Relaxed structures from a DFT study of an As vacancy near the interface of HfO2 on GaAs(110)

They can include metastable forms and reference structures, such as a clean host or a free molecule. Learned potentials proposed many of the starting structures, and made any amorphous part.

A periodic cell (As47Ga48H4Hf39O78, charge -2, net moment 1 μB), relaxed in r2SCAN:
216
Lattice="11.3358 0 0 0 12.0234 0 -0.0142 0.5917 27.5038" pbc="T T T"
As 7.048 0.148 0.028
Ga 8.208 2.309 0.105
As 1.237 0.135 0.312
As 6.884 4.403 0.28
Ga 2.818 2.087 0.47
As 1.305 4.074 0.457
Ga 8.693 10.395 0.488
Ga 8.506 6.18 0.63
Ga 2.65 10.177 0.573
As 1.272 8.105 0.711
As 7.33 8.338 0.666
Ga 2.619 6.059 0.798
Ga 5.84 0.236 2.244
As 9.807 2.224 2.24
Ga 0.01 0.272 2.426
Ga 5.657 4.215 2.433
As 4.297 10.282 2.389
As 4.278 2.165 2.463
Ga 11.316 4.126 2.526
As 4.299 6.244 2.525
Ga 5.691 8.276 2.534
As 9.939 6.177 2.586
As 9.947 10.289 2.575
Ga 11.252 8.238 2.712
As 7.064 0.233 4.406
Ga 8.519 2.217 4.375
Ga 2.855 10.297 4.438
As 1.414 0.27 4.463
Ga 2.904 2.223 4.516
As 1.435 4.208 4.526
As 7.062 4.199 4.457
Ga 2.844 6.231 4.536
As 7.086 8.244 4.539
Ga 8.482 10.276 4.543
Ga 8.47 6.201 4.552
As 1.452 8.26 4.583
Ga 5.673 0.258 6.449
As 9.916 2.253 6.435
Ga 0.009 0.259 6.512
Ga 5.667 4.225 6.499
As 4.252 6.237 6.544
As 9.915 6.238 6.53
Ga 5.643 8.27 6.532
As 4.234 10.283 6.472
As 9.924 10.27 6.53
As 4.23 2.243 6.569
Ga 0.034 4.241 6.599
Ga 11.33 8.255 6.572
As 7.09 0.26 8.448
As 1.387 0.265 8.549
Ga 8.532 2.271 8.496
As 7.072 4.246 8.502
Ga 8.483 6.265 8.54
As 1.426 8.248 8.546
As 7.075 8.289 8.515
Ga 2.801 10.287 8.495
Ga 2.792 2.283 8.605
Ga 2.813 6.224 8.562
Ga 8.525 10.279 8.565
As 1.351 4.271 8.7
Ga 5.61 0.267 10.423
As 10.004 2.353 10.486
Ga 5.607 4.21 10.498
As 4.275 6.27 10.54
As 9.849 6.278 10.546
Ga 5.635 8.32 10.51
As 4.167 10.289 10.513
Ga 0.002 0.302 10.623
As 4.145 2.249 10.647
Ga 0.019 8.202 10.567
As 9.998 10.252 10.553
Ga 0.065 4.396 10.97
As 7.266 12.238 12.229
Ga 8.514 2.323 12.401
As 7.031 4.243 12.457
Ga 8.383 6.279 12.531
As 7.009 8.289 12.505
Ga 8.549 10.166 12.531
Ga 2.681 10.284 12.532
As 1.429 8.164 12.598
As 1.37 0.315 12.694
Ga 3.097 6.321 12.709
Ga 2.839 2.345 12.864
Ga 1.453 4.409 13.184
Ga 5.691 12.103 13.967
As 9.769 5.976 14.437
Ga 11.056 8.021 14.382
As 4.129 10.266 14.433
Ga 5.723 4.166 14.53
As 9.682 2.167 14.572
Ga 5.707 8.357 14.576
Ga 11.048 12.19 14.563
As 4.432 2.052 14.684
As 9.807 10.111 14.661
As 4.418 6.259 14.819
O 1.319 5.14 14.938
H 8.489 1.368 15.079
O 6.511 11.605 15.611
H 6.622 8.631 15.811
O 7.035 4.11 15.954
O 0.437 7.96 16.255
O 0.14 0.613 16.479
Hf 1.585 6.161 16.54
Hf 4.412 11.901 16.645
Hf 8.361 5.56 16.672
O 8.681 7.909 17.207
Hf 10.287 9.026 17.273
O 9.012 3.751 17.372
O 6.542 6.293 17.407
Hf 7.268 11.549 17.385
O 5.918 1.148 17.492
O 3.121 1.151 17.501
Hf 10.403 2.278 17.462
O 2.897 4.853 17.514
O 2.763 10.713 17.473
Hf 6.97 2.841 17.609
O 3.187 7.441 17.594
O 8.585 1.242 17.725
O 0.215 5.47 17.791
O 5.412 10.48 17.834
O 9.021 10.615 17.826
O 5.123 3.761 17.862
Hf 4.626 5.93 17.919
Hf 1.319 12.158 18.03
O 1.095 2.469 18.12
Hf 3.21 3.017 18.317
Hf 3.693 9.236 18.461
O 8.769 5.947 18.698
O 0.107 10.403 18.657
Hf 7.445 7.542 18.864
O 10.703 7.884 18.993
O 10.858 0.965 19.079
O 5.252 7.745 19.19
Hf 10.624 5.83 19.49
Hf 9.373 11.734 19.546
O 7.299 11.789 19.498
O 7.176 3.219 19.652
O 10.483 3.535 19.681
O 2.162 9.026 19.85
O 4.863 5.231 19.948
O 7.644 9.238 19.859
O 1.941 0.68 19.97
O 4.337 2.143 20.035
O 2.25 3.781 19.978
O 4.171 10.375 20.207
Hf 0.164 9.118 20.324
Hf 0.731 2.416 20.369
Hf 6.267 10.479 20.581
O 7.242 6.79 20.774
O 8.979 1.287 20.942
Hf 8.813 3.432 20.892
Hf 5.531 3.461 20.911
O 0.678 6.362 20.969
O 10.133 10.597 21.039
Hf 3.494 0.582 21.218
O 9.432 5.331 21.162
Hf 5.257 6.806 21.201
Hf 2.279 5.168 21.515
O 3.29 7.072 21.46
O 5.429 12.108 21.583
O 10.046 8.046 21.663
Hf 3.123 9.168 21.724
O 5.288 8.833 21.846
O 0.188 1.29 22.055
O 0.938 3.688 22.085
O 7.242 4.347 22.09
O 4.112 4.27 22.222
O 1.138 8.915 22.209
O 7.532 10.851 22.311
Hf 8.202 6.272 22.514
O 2.912 1.854 22.588
O 3.059 11.061 22.569
O 5.948 2.326 22.678
Hf 9.205 9.596 22.697
Hf 9.69 0.92 22.827
O 9.346 3.017 22.829
Hf 0.201 7.244 23.021
O 5.868 6.515 23.142
O 7.753 8.271 23.29
O 1.775 5.89 23.351
Hf 6.279 12.273 23.362
O 10.005 6.048 23.587
Hf 0.978 2.417 23.711
O 10.047 11.16 23.769
Hf 4.237 3.051 23.93
Hf 5.822 8.655 23.868
O 3.539 8.825 23.934
O 7.927 1.151 24.011
Hf 7.602 3.197 23.959
O 10.251 8.606 24.156
O 5.55 10.609 24.28
O 7.823 5.338 24.442
O 4.62 0.967 24.478
Hf 3.439 11.4 24.545
O 10.733 1.466 24.587
O 1.732 12.445 24.668
O 2.442 3.226 24.823
O 4.011 5.066 24.764
O 0.194 4.238 24.891
O 5.932 3.55 24.986
Hf 5.833 5.702 25.145
O 0.884 7.287 25.142
Hf 2.035 5.268 25.263
O 0.949 9.886 25.319
Hf 9.817 5.101 25.354
Hf 11.303 11.69 25.378
O 5.719 7.637 25.532
Hf 2.547 8.556 25.647
O 8.813 3.393 25.774
Hf 10.723 8.591 26.055
O 3.41 10.333 26.305
O 3.106 6.792 26.418
O 9.732 6.798 26.553
O 9.997 10.448 26.585
H 3.87 2.663 26.829
H 6.41 8.897 26.977

A periodic cell (As47Ga48H4Hf39O78, charge -2, net moment 1 μB), relaxed in r2SCAN:
216
Lattice="11.3358 0 0 0 12.0234 0 -0.0142 0.5917 27.5038" pbc="T T T"
As 7.053 0.136 0.026
Ga 8.213 2.298 0.112
As 1.243 0.121 0.316
As 6.887 4.394 0.275
Ga 2.825 2.074 0.471
As 1.311 4.063 0.465
Ga 8.695 10.383 0.496
Ga 8.509 6.168 0.634
Ga 2.661 10.166 0.578
As 1.282 8.095 0.716
As 7.333 8.325 0.67
Ga 2.627 6.048 0.806
Ga 5.847 0.217 2.245
As 9.813 2.208 2.232
Ga 0.012 0.252 2.43
Ga 5.661 4.199 2.43
As 4.306 10.264 2.392
As 4.285 2.147 2.46
Ga 11.321 4.11 2.539
As 4.304 6.227 2.533
Ga 5.697 8.257 2.544
As 9.945 6.161 2.584
As 9.948 10.271 2.581
Ga 11.257 8.223 2.719
As 7.068 0.21 4.407
Ga 8.52 2.197 4.362
Ga 2.859 10.274 4.439
As 1.418 0.246 4.462
Ga 2.907 2.2 4.511
As 1.438 4.186 4.544
As 7.065 4.18 4.452
Ga 2.848 6.209 4.545
Ga 8.475 6.181 4.548
As 1.459 8.238 4.585
As 7.087 8.221 4.55
Ga 8.486 10.251 4.555
Ga 5.667 0.225 6.448
As 9.928 2.224 6.409
Ga 0.015 0.228 6.516
Ga 5.662 4.206 6.493
As 9.93 6.22 6.518
Ga 5.638 8.241 6.545
As 9.935 10.235 6.537
As 4.229 10.254 6.473
As 4.23 2.218 6.558
Ga 0.033 4.216 6.628
As 4.241 6.21 6.558
Ga 0.016 8.23 6.587
As 7.108 0.209 8.428
Ga 8.517 2.232 8.435
As 7.09 4.224 8.474
Ga 8.47 6.251 8.495
As 7.049 8.256 8.542
Ga 2.802 10.257 8.507
As 1.388 0.237 8.554
Ga 2.806 2.248 8.606
Ga 2.847 6.201 8.622
As 1.43 8.215 8.573
Ga 8.531 10.228 8.57
As 1.364 4.246 8.742
Ga 5.634 0.224 10.4
As 9.956 2.272 10.429
Ga 5.607 4.224 10.448
As 9.84 6.275 10.494
Ga 5.564 8.241 10.529
As 4.17 10.26 10.518
Ga 0.02 0.262 10.647
As 4.217 2.218 10.588
Ga 0.047 8.183 10.628
As 9.996 10.219 10.571
As 4.199 6.206 10.652
Ga 11.285 4.315 10.935
As 7.244 12.222 12.262
Ga 8.48 2.302 12.354
Ga 8.313 6.297 12.411
As 7.012 4.231 12.456
As 6.955 8.295 12.527
Ga 2.639 10.223 12.514
Ga 8.537 10.16 12.542
As 1.52 7.998 12.597
As 1.472 0.382 12.656
Ga 2.847 2.646 12.718
Ga 2.857 5.561 12.881
Ga 0.119 4.661 13.554
Ga 5.606 12.123 13.949
As 10.183 2.441 14.157
Ga 11.162 8.217 14.335
As 9.688 6.234 14.383
As 4.082 10.256 14.443
Ga 11.177 12.26 14.539
Ga 5.733 4.151 14.567
Ga 5.628 8.314 14.607
As 4.357 2.096 14.65
As 9.814 10.241 14.69
As 4.398 6.184 14.921
O 1.188 5.166 15.039
H 9.237 2.627 15.342
O 6.471 11.653 15.599
H 6.566 8.612 15.832
O 7.102 4.106 15.956
O 0.437 8.009 16.257
O 0.12 0.703 16.486
Hf 1.575 6.211 16.594
Hf 4.405 11.93 16.63
Hf 8.396 5.588 16.707
O 8.709 7.894 17.187
Hf 10.294 9.049 17.282
O 9.091 3.799 17.352
O 6.594 6.272 17.437
Hf 7.273 11.595 17.355
O 3.114 1.176 17.507
O 5.903 1.177 17.498
Hf 10.424 2.296 17.545
O 2.747 10.743 17.481
O 8.568 1.288 17.619
Hf 6.959 2.859 17.603
O 2.874 4.889 17.573
O 3.198 7.485 17.591
O 5.118 3.781 17.831
O 0.21 5.51 17.831
Hf 4.631 5.956 17.845
O 5.407 10.512 17.826
O 9.012 10.631 17.821
Hf 1.323 12.187 18.038
O 1.104 2.47 18.17
Hf 3.227 3.041 18.334
Hf 3.707 9.273 18.453
O 8.781 5.963 18.724
O 0.093 10.419 18.669
Hf 7.462 7.563 18.875
O 10.699 7.901 19.007
O 10.829 0.958 19.094
O 5.282 7.765 19.173
Hf 10.628 5.854 19.529
O 7.307 11.811 19.476
O 7.189 3.222 19.643
Hf 9.37 11.692 19.572
O 10.479 3.51 19.673
O 2.171 9.042 19.852
O 7.683 9.269 19.859
O 1.933 0.671 19.981
O 4.345 2.155 20.033
O 2.259 3.782 20.004
O 4.897 5.226 19.952
O 4.18 10.393 20.204
Hf 0.179 9.122 20.338
Hf 0.746 2.419 20.402
Hf 6.277 10.496 20.571
O 7.266 6.815 20.778
Hf 8.814 3.417 20.902
Hf 5.541 3.475 20.918
O 8.976 1.272 20.952
O 0.691 6.374 20.988
O 10.153 10.593 21.063
Hf 3.505 0.583 21.213
O 9.442 5.313 21.177
Hf 5.272 6.814 21.175
Hf 2.297 5.173 21.531
O 3.306 7.073 21.456
O 5.443 12.116 21.577
O 10.055 8.042 21.672
Hf 3.135 9.172 21.723
O 5.299 8.845 21.835
O 0.188 1.288 22.07
O 0.936 3.693 22.098
O 7.248 4.344 22.088
O 4.113 4.259 22.231
O 1.151 8.914 22.217
O 7.548 10.858 22.301
Hf 8.206 6.27 22.521
O 2.911 1.85 22.581
O 3.071 11.064 22.566
O 5.957 2.324 22.687
Hf 9.21 9.588 22.712
Hf 9.689 0.91 22.841
O 9.347 3.007 22.837
Hf 0.21 7.245 23.037
O 5.875 6.514 23.126
O 7.758 8.27 23.299
O 1.785 5.89 23.362
Hf 6.284 12.272 23.363
O 10.01 6.047 23.593
Hf 0.975 2.415 23.726
O 10.048 11.153 23.783
Hf 4.241 3.044 23.936
Hf 5.82 8.65 23.861
O 3.543 8.826 23.932
O 7.929 1.145 24.023
Hf 7.606 3.192 23.97
O 10.26 8.602 24.167
O 5.558 10.605 24.273
O 7.826 5.334 24.442
O 4.622 0.961 24.476
Hf 3.442 11.394 24.546
O 10.735 1.459 24.599
O 1.737 12.441 24.669
O 2.446 3.22 24.827
O 4.015 5.06 24.767
O 0.198 4.233 24.896
O 5.934 3.547 24.991
Hf 5.835 5.699 25.143
O 0.891 7.282 25.151
Hf 2.042 5.262 25.276
O 0.959 9.88 25.324
Hf 9.821 5.096 25.359
Hf 11.311 11.682 25.391
O 5.714 7.633 25.525
Hf 2.557 8.55 25.653
O 8.816 3.387 25.774
Hf 10.732 8.585 26.07
O 3.421 10.327 26.305
O 3.113 6.784 26.422
O 9.739 6.791 26.555
O 10.007 10.439 26.593
H 3.87 2.648 26.822
H 6.412 8.882 26.982

A periodic cell (As47Ga48H4Hf39O78, charge -1), relaxed in r2SCAN:
216
Lattice="11.3358 0 0 0 12.0234 0 -0.0142 0.5917 27.5038" pbc="T T T"
As 7.043 0.128 0.022
Ga 8.201 2.29 0.106
As 1.238 0.12 0.313
As 6.88 4.386 0.284
Ga 2.818 2.069 0.464
As 1.306 4.057 0.463
Ga 8.687 10.379 0.49
Ga 8.5 6.164 0.634
Ga 2.654 10.165 0.574
As 1.281 8.093 0.721
As 7.325 8.32 0.671
Ga 2.619 6.043 0.807
Ga 5.839 0.21 2.235
As 9.804 2.201 2.236
Ga 0.003 0.247 2.42
Ga 5.653 4.192 2.432
As 4.3 10.258 2.388
As 4.28 2.14 2.453
Ga 11.311 4.103 2.524
As 4.298 6.22 2.536
Ga 5.689 8.25 2.538
As 9.939 6.154 2.582
As 9.943 10.264 2.575
Ga 11.248 8.215 2.711
As 7.066 0.202 4.396
Ga 8.514 2.189 4.365
Ga 2.851 10.263 4.425
As 1.412 0.238 4.452
Ga 2.898 2.192 4.491
As 1.434 4.177 4.523
As 7.062 4.173 4.454
Ga 2.84 6.2 4.54
Ga 8.47 6.173 4.54
As 7.083 8.21 4.544
Ga 8.477 10.241 4.538
As 1.451 8.229 4.578
Ga 5.661 0.21 6.421
As 9.912 2.219 6.425
Ga -0.003 0.219 6.486
As 4.237 2.208 6.534
Ga 5.663 4.202 6.489
As 9.925 6.207 6.511
Ga 5.643 8.224 6.537
As 4.233 10.237 6.456
As 9.925 10.224 6.522
Ga 0.029 4.204 6.588
As 4.237 6.2 6.561
Ga 0.007 8.219 6.567
As 7.102 0.202 8.404
As 1.39 0.212 8.516
Ga 2.767 2.238 8.523
Ga 8.503 2.228 8.461
As 7.075 4.225 8.49
Ga 8.503 6.23 8.511
As 1.433 8.209 8.55
As 7.062 8.23 8.536
Ga 2.815 10.239 8.477
Ga 8.519 10.214 8.545
Ga 2.82 6.182 8.598
As 1.347 4.223 8.701
Ga 5.676 12.216 10.377
Ga 11.313 0.242 10.546
As 4.249 2.225 10.484
As 9.923 2.245 10.47
Ga 5.642 4.262 10.501
As 9.907 6.215 10.498
Ga 5.616 8.241 10.537
As 9.978 10.198 10.543
As 4.2 10.256 10.488
As 4.199 6.23 10.639
Ga 0.036 8.176 10.573
Ga 0.017 4.209 10.933
As 7.247 12.216 12.258
Ga 8.497 2.281 12.449
Ga 8.43 6.287 12.443
As 7.07 4.245 12.458
As 7.009 8.262 12.53
Ga 8.543 10.147 12.525
Ga 2.721 10.289 12.483
As 1.336 0.289 12.635
Ga 3.153 1.882 12.616
As 1.481 8.209 12.576
Ga 2.922 6.11 12.825
Ga 0.785 4.978 13.37
H 11.084 2.986 13.835
Ga 5.637 12.081 13.962
As 9.903 6.075 14.325
Ga 11.14 8.186 14.374
As 4.092 10.256 14.445
As 9.89 2.305 14.503
Ga 5.758 4.24 14.518
As 4.37 2.139 14.642
Ga 5.688 8.345 14.605
Ga 11.058 12.217 14.587
As 9.768 10.178 14.676
As 4.411 6.258 14.879
O 1.249 5.074 15.204
O 6.457 11.663 15.607
H 6.616 8.671 15.824
O 7.091 4.134 15.925
O 0.44 8.028 16.274
O 0.158 0.614 16.467
Hf 8.431 5.593 16.699
Hf 1.569 6.21 16.688
Hf 4.407 11.909 16.669
O 8.728 7.851 17.161
Hf 10.292 9.036 17.31
Hf 10.404 2.291 17.421
O 9.053 3.799 17.383
O 6.599 6.275 17.405
Hf 7.293 11.613 17.36
O 3.111 1.182 17.483
O 5.89 1.188 17.482
O 8.551 1.294 17.543
O 2.757 10.737 17.496
Hf 6.959 2.878 17.586
O 2.885 4.913 17.636
O 3.207 7.482 17.605
O 5.104 3.78 17.792
O 5.406 10.515 17.84
O 9.023 10.634 17.804
O 0.18 5.517 17.883
Hf 4.651 5.953 17.891
Hf 1.319 12.184 18.043
O 1.082 2.481 18.129
Hf 3.208 3.039 18.342
Hf 3.703 9.261 18.476
O 8.759 5.949 18.732
O 0.081 10.431 18.703
Hf 7.454 7.549 18.878
O 10.809 0.979 19.04
O 10.673 7.912 19.03
O 5.285 7.746 19.173
O 7.327 11.814 19.462
O 7.175 3.213 19.634
Hf 10.598 5.855 19.578
Hf 9.4 11.691 19.572
O 10.477 3.561 19.721
O 7.679 9.27 19.824
O 4.923 5.223 19.934
O 2.163 9.041 19.861
O 1.928 0.693 19.976
O 4.333 2.16 20.022
O 2.241 3.778 20.007
O 4.187 10.372 20.213
Hf 0.714 2.432 20.386
Hf 0.174 9.124 20.365
Hf 6.285 10.497 20.564
O 7.259 6.831 20.791
O 8.988 1.274 20.939
Hf 8.801 3.419 20.901
Hf 5.54 3.464 20.921
O 0.679 6.385 21.008
O 10.152 10.602 21.083
Hf 3.494 0.593 21.218
O 9.412 5.324 21.206
Hf 5.268 6.796 21.201
O 3.302 7.068 21.445
Hf 2.279 5.17 21.539
O 5.439 12.123 21.556
O 10.053 8.053 21.685
Hf 3.138 9.167 21.734
O 5.302 8.831 21.839
O 0.186 1.292 22.061
O 0.927 3.695 22.104
O 7.229 4.344 22.091
O 4.115 4.278 22.219
O 1.153 8.914 22.234
O 7.536 10.852 22.29
Hf 8.187 6.273 22.545
O 2.914 1.861 22.584
O 3.072 11.068 22.564
O 5.945 2.323 22.684
Hf 9.203 9.591 22.728
Hf 9.689 0.911 22.836
O 9.334 3.004 22.834
O 5.875 6.51 23.142
Hf 0.203 7.248 23.054
O 7.752 8.274 23.317
O 1.782 5.895 23.37
Hf 6.273 12.272 23.351
O 9.998 6.054 23.609
Hf 0.972 2.415 23.723
O 10.036 11.156 23.79
Hf 4.235 3.049 23.934
Hf 5.813 8.651 23.871
O 3.54 8.823 23.933
O 7.919 1.139 24.014
Hf 7.598 3.187 23.974
O 10.255 8.606 24.18
O 5.551 10.607 24.269
O 4.617 0.963 24.473
O 7.817 5.327 24.456
Hf 3.438 11.397 24.548
O 10.731 1.46 24.594
O 1.73 12.439 24.667
O 2.441 3.22 24.829
O 4.01 5.061 24.766
O 0.192 4.233 24.898
O 5.926 3.542 24.995
Hf 5.827 5.696 25.16
O 0.886 7.282 25.162
Hf 2.036 5.26 25.28
O 0.954 9.88 25.334
Hf 9.815 5.092 25.368
Hf 11.305 11.682 25.39
O 5.704 7.632 25.534
Hf 2.554 8.548 25.656
O 8.809 3.379 25.779
Hf 10.727 8.584 26.081
O 3.417 10.326 26.307
O 3.109 6.782 26.428
O 9.732 6.788 26.565
O 10.001 10.44 26.6
H 3.868 2.644 26.822
H 6.401 8.873 26.985

A periodic cell (As47Ga48H4Hf39O78, charge -1), relaxed in r2SCAN:
216
Lattice="11.3358 0 0 0 12.0234 0 -0.0142 0.5917 27.5038" pbc="T T T"
As 7.049 0.137 0.033
Ga 8.208 2.297 0.117
As 1.241 0.124 0.317
As 6.884 4.393 0.28
Ga 2.823 2.075 0.472
As 1.309 4.064 0.469
Ga 8.692 10.384 0.501
Ga 8.504 6.171 0.635
Ga 2.659 10.169 0.579
As 1.283 8.097 0.719
As 7.33 8.328 0.673
Ga 2.625 6.048 0.81
Ga 5.843 0.222 2.249
As 9.814 2.213 2.236
Ga 0.011 0.257 2.43
Ga 5.657 4.204 2.431
As 4.305 10.269 2.393
As 4.282 2.152 2.463
Ga 11.319 4.117 2.542
As 4.302 6.232 2.538
Ga 5.695 8.262 2.545
As 9.945 6.168 2.583
As 9.949 10.276 2.585
Ga 11.256 8.228 2.72
As 7.069 0.219 4.412
Ga 8.519 2.205 4.36
As 7.067 4.189 4.449
Ga 2.861 10.284 4.435
As 1.418 0.253 4.463
Ga 2.904 2.209 4.51
Ga 2.847 6.219 4.549
Ga 8.475 6.19 4.543
As 1.437 4.195 4.551
As 1.461 8.249 4.587
As 7.088 8.229 4.551
Ga 8.485 10.259 4.555
Ga 5.67 0.238 6.448
As 9.93 2.233 6.407
Ga 0.014 0.236 6.511
Ga 5.664 4.22 6.482
As 9.933 6.234 6.513
Ga 5.641 8.254 6.541
As 9.932 10.244 6.542
As 4.234 10.266 6.471
As 4.234 2.232 6.557
Ga 0.029 4.226 6.626
As 4.244 6.222 6.564
Ga 0.019 8.243 6.583
As 7.108 0.227 8.438
Ga 8.527 2.246 8.431
As 7.107 4.238 8.456
Ga 8.48 6.269 8.486
As 7.05 8.269 8.544
Ga 2.804 10.268 8.49
As 1.393 0.248 8.55
Ga 2.792 2.267 8.583
Ga 2.836 6.207 8.613
As 1.434 8.228 8.572
Ga 8.536 10.244 8.577
As 1.353 4.259 8.752
As 9.967 2.298 10.427
Ga 5.648 4.241 10.426
Ga 5.647 12.242 10.411
As 4.247 2.239 10.544
As 9.843 6.303 10.49
Ga 5.576 8.259 10.537
As 4.17 10.269 10.507
Ga 0.032 0.294 10.638
As 4.217 6.203 10.638
Ga 0.059 8.201 10.625
As 10.015 10.244 10.577
Ga 11.277 4.352 10.954
Ga 8.484 2.305 12.338
As 7.247 12.229 12.273
As 7.033 4.242 12.444
Ga 8.314 6.317 12.397
As 6.97 8.32 12.522
Ga 2.673 10.236 12.509
Ga 8.561 10.178 12.543
As 1.532 7.978 12.595
As 1.483 0.442 12.664
Ga 3.025 2.63 12.692
Ga 3.035 5.475 12.856
Ga 0.016 4.658 13.604
Ga 5.614 12.119 13.962
As 10.15 2.44 14.17
Ga 11.183 8.221 14.341
As 9.657 6.274 14.392
As 4.082 10.259 14.445
Ga 5.776 4.159 14.559
Ga 5.625 8.317 14.576
Ga 11.192 12.284 14.563
As 4.383 2.122 14.666
As 9.844 10.253 14.681
As 4.409 6.175 14.871
O 1.219 5.205 14.958
H 9.192 2.628 15.338
O 6.455 11.644 15.611
H 6.53 8.576 15.828
O 7.106 4.1 15.957
O 0.437 8.002 16.255
O 0.12 0.705 16.492
Hf 1.576 6.198 16.575
Hf 8.389 5.592 16.717
Hf 4.403 11.897 16.659
O 8.694 7.891 17.189
Hf 10.289 9.039 17.292
O 9.086 3.799 17.354
O 6.574 6.267 17.427
Hf 7.28 11.597 17.365
O 3.105 1.161 17.495
O 5.892 1.171 17.497
O 2.868 4.868 17.55
O 2.749 10.723 17.491
O 8.557 1.289 17.611
Hf 10.42 2.299 17.573
Hf 6.956 2.851 17.609
O 3.193 7.456 17.581
O 5.11 3.772 17.827
O 0.195 5.499 17.794
O 5.404 10.499 17.837
O 9.017 10.631 17.819
Hf 4.628 5.928 17.886
Hf 1.315 12.169 18.046
O 1.101 2.458 18.175
Hf 3.214 3.024 18.333
Hf 3.698 9.242 18.467
O 8.768 5.96 18.726
O 0.095 10.398 18.67
Hf 7.443 7.558 18.883
O 10.693 7.883 19.002
O 10.824 0.939 19.098
O 5.27 7.753 19.176
Hf 10.625 5.837 19.516
O 7.303 11.803 19.474
O 7.185 3.214 19.643
Hf 9.365 11.676 19.59
O 10.473 3.491 19.661
O 4.895 5.224 19.936
O 2.168 9.019 19.853
O 7.681 9.265 19.851
O 1.931 0.663 19.979
O 4.338 2.147 20.026
O 2.252 3.778 20.002
O 4.175 10.373 20.21
Hf 0.176 9.096 20.344
Hf 0.745 2.408 20.413
Hf 6.27 10.484 20.575
O 7.255 6.809 20.781
Hf 8.81 3.41 20.908
Hf 5.536 3.46 20.918
O 8.975 1.261 20.955
O 0.685 6.372 20.968
O 10.156 10.573 21.067
Hf 3.5 0.577 21.22
O 9.443 5.305 21.166
Hf 5.263 6.793 21.202
Hf 2.28 5.17 21.531
O 3.299 7.064 21.456
O 5.439 12.11 21.57
O 10.048 8.03 21.68
Hf 3.133 9.163 21.733
O 5.298 8.828 21.838
O 0.184 1.282 22.076
O 0.922 3.689 22.096
O 7.247 4.342 22.085
O 4.118 4.274 22.218
O 1.148 8.902 22.219
O 7.542 10.849 22.298
Hf 8.208 6.266 22.523
O 2.906 1.858 22.571
O 3.066 11.06 22.569
O 5.948 2.323 22.677
Hf 9.207 9.581 22.72
O 9.343 3.003 22.839
Hf 9.684 0.905 22.851
Hf 0.203 7.242 23.049
O 5.874 6.507 23.138
O 7.755 8.262 23.302
O 1.774 5.883 23.362
Hf 6.277 12.269 23.36
O 10.008 6.034 23.592
Hf 0.966 2.416 23.734
O 10.041 11.148 23.788
Hf 4.236 3.049 23.929
Hf 5.818 8.647 23.869
O 3.542 8.817 23.932
O 7.92 1.142 24.022
Hf 7.603 3.191 23.976
O 10.259 8.595 24.173
O 5.552 10.604 24.27
O 7.823 5.332 24.445
O 4.616 0.963 24.467
O 10.727 1.456 24.605
Hf 3.436 11.396 24.55
O 1.731 12.444 24.669
O 2.444 3.22 24.825
O 4.011 5.061 24.762
O 0.194 4.227 24.901
O 5.927 3.543 24.988
Hf 5.831 5.696 25.155
O 0.89 7.278 25.155
Hf 2.039 5.261 25.28
O 0.957 9.878 25.326
Hf 9.816 5.092 25.365
Hf 11.308 11.679 25.397
O 5.711 7.631 25.531
Hf 2.557 8.548 25.657
O 8.81 3.384 25.776
Hf 10.73 8.583 26.079
O 3.419 10.326 26.306
O 3.112 6.781 26.426
O 9.735 6.79 26.558
O 10.005 10.437 26.599
H 3.869 2.651 26.826
H 6.405 8.891 26.987
